DFT results

* triclinic ordered Zr0.5Ti0.5Si0.75Ge0.25 [P1, no. 1], Sb on the Si site (site 2 of 3), 1 in 12: PBEsol substitution energy 1.41 eV
* SnGe3Si2N8 [C2], neutral Sn interstitial, 28-atom cell, from the pure elements: PBEsol formation energy 7.03 eV